{"formula": "bare wurtzite ZnO(10-10)", "case": "surface Zn atom (bonded to 3 O, and to O of the adsorbate; level with the adsorbate-free surface's top heavy atom) beside intact adsorbed MoO2Cl2, coverage 0.75 per nm²", "xc": "r²SCAN ΔSCF on r²SCAN+rVV10 geometries", "remark": "its lab check passed, but had no case like this; partly dissociated, with a bond stretched by over 18%; at best metastable, as a reacted form is lower", "core-level Zn 2p3/2 binding-energy shift (relative to the substrate's own line) [eV]": 0.21, "initial-state part of the Zn 2p3/2 shift (relative to the substrate's own line) [eV]": 0.22, "final-state (screening) part of the Zn 2p3/2 shift (relative to the substrate's own line) [eV]": -0.01}